Computed values

monoclinic LiCaPuF8 in #5
functional: r2SCAN+U
absolute local spin moment on Pu including SOC: 2.54 μB
net spin magnetic moment including spin–orbit interaction: 2.85 μB per formula unit